DFT results

- W3NbO8 (No. 47): GGA-PBEsol shear modulus 141 GPa, modulus of elasticity 366 GPa
- SnCa2S4 (No. 11): r2SCAN meta-GGA shear modulus 26 GPa, modulus of elasticity 68 GPa
- Zr3NbMo4N8 (Pm): r2SCAN meta-GGA shear modulus 168.7 GPa, modulus of elasticity 427 GPa
- Zn2Cu18O15 (No. 5): r²SCAN+rVV10 shear modulus 21 GPa, modulus of elasticity 59 GPa
- Mn3Ni2Cd3O8 (No. 21): r²SCAN+U shear modulus 64 GPa, modulus of elasticity 169 GPa
- Bi9CaLi25 (No. 193): r²SCAN+rVV10 shear modulus 21.2 GPa, modulus of elasticity 50 GPa
- V2HfCr4Sc2Ba4As2O8 (No. 123): r2SCAN meta-GGA shear modulus 64 GPa, modulus of elasticity 158 GPa
- IrRb3O4 (No. 139): r2SCAN meta-GGA shear modulus 19 GPa, modulus of elasticity 49 GPa